| compound | space group | system | functional | remark | mean absolute local magnetic moment [μ_B] | largest local magnetic moment magnitude [μ_B] |
|---|---|---|---|---|---|---|
| cubic CoAl (cobalt aluminide) | Pm-3m | random distribution of aluminum vacancies, 11.8 per 100 lattice sites, or 24% of the Al sites, begun with parallel moments | PBEsol | not fully relaxed | 0.19 | 1.69 |
| Ni3Al | Pm-3m | randomly placed Ni vacancies, 5.8 per 100 lattice sites, or 8% of the Ni sites, begun with parallel moments | r2SCAN on PBEsol geometries | any ferromagnetism of this host is weak, and may not be real; this functional tends to overestimate metals' moments | 0.21 | 0.39 |